Compound & Case & Functional & Remark & Result \\
\hline
Cu substituting for Ru at the Σ3 (112)[1-10] symmetric tilt grain boundary in CsCl-type RuAl & one solute atom per 0.87 nm² & RPBE & not checked against measurements & Rice-Wang change in the work of separation per solute atom (negative if embrittling) (solute at its most stable site on either fracture surface) -0.86 eV \\
isolated neutral F–Ti atom pair & lowest electronic state found, classical scattering by the repulsive part of the potential, by centre-of-mass energy & scalar-relativistic Hartree-Fock & not checked against measurements & momentum-transfer cross section (at 100 eV) 2.21 Å²; momentum-transfer cross section (at 300 eV) 1.26 Å²; momentum-transfer cross section (at 1000 eV) 0.617 Å²; momentum-transfer cross section (at 3000 eV) 0.255 Å² \\
(001)-(2×1) surface of Si, clean away from the reaction site & reaction Cl* + H* → HCl(g) (recombinative desorption) at the two atoms of one dimer (Si-Cl and Si-H), 2.36 nm² cell & HSE06-D3(BJ)//r2SCAN+rVV10 & not checked against measurements & reaction energy (to the separated products) 2.85 eV \\
the reaction Al(CH3CH(CH2)CH3)F* → Al(CH3CH(CH2)CH3)* + F* on Al/Co-terminated CoAl(110) & - & rev-vdW-DF2 & this method puts whole depositions too far uphill & reaction energy (each species adsorbed separately) 0.54 eV \\